First-principles data

Crystal & Symmetry & Case & Theory & Remark & Calculated band-gap energy [eV] & measured \\
\hline
ordered Ge0.3Si0.7 & Cm, monoclinic & - & HSE06 & - & 1.11 & Ge0.3Si0.7 (alloy, amorphous): optical gap = 1.5 eV (film, hydrogenated amorphous alloy) \\
CoAsO4 & P2/m, monoclinic & - & PBE0 & - & 4.93 & - \\
Mg3PN3 & P6_3/mmc, hexagonal & at p = 6 GPa & r2SCAN & - & 0.00 & - \\
TaW7 & C2/m & - & SCAN & - & 0.00 & - \\
Pt5Cu7 & Cm & - & PBEsol & - & 0.00 & - \\
AlBiCu2Se4 & I-42m, tetragonal & cell parameters taken from Cu2TlAlSe4 & PBEsol & - & 0.21 & - \\
PtSi2O4 & P2_1/c, monoclinic & -1% [100] uniaxial strain & HSE06 & - & 2.03 & - \\
Cs2K2ZnBi2 & R-3m & - & HSE06 & - & 0.94 & - \\
TaHf8 & I4/mmm, tetragonal & - & r2SCAN & - & 0.00 & - \\
Ga2O3 & Cmcm & on the lattice of Al2O3 & r2SCAN & - & 3.62 & unstrained Ga2O3 (β): band gap = 4.6 eV (bulk sample, REELS) \\
SnAlAgS4 & C2, monoclinic & - & HSE06 & - & 2.06 & - \\
K3RhClF5 & Cm & - & HSE06 & - & 4.29 & - \\
Pb3Cd2ZnV & C2/m, monoclinic & cell parameters taken from VZnCd2Ga3 & HSE06 & - & 0.00 & - \\
ordered Mg2AgAu2In0.5Ga0.5 & P2/m, monoclinic & - & TM & - & 0.00 & - \\
ε-Ti2N & P4_2/mnm, tetragonal & -3% [001] uniaxial strain & HSE06 & - & 0.00 & - \\
AlIrTaLi & F-43m, cubic & - & PBEsol & - & 0.42 & - \\
LuY7C3N & R3m, rhombohedral & at p = 1.5 GPa & HSE06 & - & 0.00 & - \\
Lu3CuSnSe7 & P63 & - & CAM-B3LYP & - & 4.63 & - \\
Ba2OHI & C2/m, monoclinic & - & r2SCAN50 & - & 6.82 & - \\
Ta4Au3Co & P-3m1, trigonal & - & HSE12s+SOC & - & 0.00 & - \\
ordered Ga0.5Al0.5Sb0.25As0.75 & P3m1, trigonal & - & PBEsol+D3 & doubtful: the gap is so narrow that the bands may be crossed or inverted & 0.04 & - \\
BiTh & Imma, orthorhombic & - & HSEsol+SOC & - & 0.00 & - \\
PtGaAlTl6O8 & F-43m, cubic & - & PBEsol & - & 0.68 & - \\
V3Se & I-42m, tetragonal & - & AM05 & - & 0.00 & - \\